We ran r2SCAN+rVV10 on (0001)-oriented wurtzite-type Al₀.₇₅Y₀.₂₅N between Zr(0001) electrodes at zero bias (8 cation planes thick, ordered alloy with zigzag chains of the rarer cation, hcp Zr strained to fit the film, single domain, at the interface that the polarization points away from) (remark: not checked against measurements; an interface reacted) and found that its areal density of contacts from the film's Y to the electrode's Zr is 10.7 per nm², its shortest length of contacts from the film's Y to the electrode's Zr is 3.05 Å and its mean length of contacts from the film's Y to the electrode's Zr is 3.41 Å.